DFT results

| Crystal | Symmetry | Theory | Result |
|---|---|---|---|
| CdCo₂P₂ (cadmium cobalt phosphide) | I4/mmm | SevenNet-l3i5 (machine-learned potential) | G_VRH 34.40 GPa; E_Hill 95.74 GPa; elastic modulus C11 223.2 GPa; elastic modulus C12 119.7 GPa; elastic modulus C13 101.6 GPa; elastic modulus C33 234.8 GPa |
| LiSbS | P21/m | vdW-DF3-opt2 | G_VRH 19.69 GPa; E_Hill 48.68 GPa; ν_VRH 0.236; isotropic aggregate VP 3.844 km s⁻¹; transverse wave speed cT in a polycrystalline solid 2.259 km s⁻¹; Debye temperature derived from elastic moduli 261.9 K |